DFT results

orthorhombic (Pca2_1) Hf<sub>0.5</sub>Zr<sub>0.5</sub>O<sub>2</sub>(111) ferroelectric capacitor with Ru(0001) electrodes at zero bias, 6 cation planes thick, ordered alloy, hcp Ru strained to fit the film, abrupt single-domain model, polarization counted from cubic fluorite, with W in place of all the outermost cations and 1 O added for each outermost cation at its top interface, at the top electrode by LDA on r2SCAN+rVV10 geometries (remark: the same calculation in r2SCAN+rVV10 missed its lab check; includes any change in the interface's bonding) -> change in electron barrier height on polarisation reversal (pointing away from the electrode minus towards it) 0.30 eV
orthorhombic (Pca2_1) Hf<sub>0.5</sub>Zr<sub>0.5</sub>O<sub>2</sub>(001) ferroelectric capacitor with Mo(110) electrodes at zero bias, 8 cation planes thick, ordered alloy, bcc Mo strained to fit the film, single domain, polarization counted from cubic fluorite, with Si in place of all the outermost cations at its top interface, at the top electrode by RPBE on r2SCAN+rVV10 geometries (remark: the same calculation in r2SCAN+rVV10 missed its lab check; an interface reacted; includes any change in the interface's bonding) -> change in electron barrier height on polarisation reversal (pointing away from the electrode minus towards it) 0.57 eV